{"compound": "H2 adsorbed on Ru(0001) precovered with 1.3 dmpd per nm²", "system": "1.59 nm² cell, dmpd: 2,4-dimethylpentadienyl", "method": "r²SCAN+rVV10//rev-vdW-DF2", "remark": "the same calculation in rev-vdW-DF2 missed its lab check on clean surfaces; it may split as it lands; the clean surface's cell may differ in width", "adsorption energy relative to that on the clean surface (positive = destabilized) [eV]": 0.01}
{"compound": "MoO2Cl2 adsorbed on Mo(110) precovered with 7.1 CH3 per nm²", "system": "1.12 nm² cell", "method": "rev-vdW-DF2", "remark": "this method missed its lab check on clean surfaces; it may split as it lands", "adsorption energy relative to that on the clean surface (positive = destabilized) [eV]": 2.19}